Calculated properties

r2SCAN (on a learned potential's structures, which DFT didn't relax again where its forces were small, with any size correction from that potential's own relaxations) run on CaNiSi2O6 in C2/c, ion: Li, by: interstitial, directions: 1 finished: lowest energy barrier for long-range migration of interstitial Li = 0.58 eV